Simulation summary

Within DFT-HSE06, Ca4Y7PbO16 [C2] (middle pair) is found to have a minimum Pb–Pb separation of 5.905 Å.